When Sr2ScWO6 in P-1 is calculated with HSE, the calculated band-gap energy is 1.0 eV.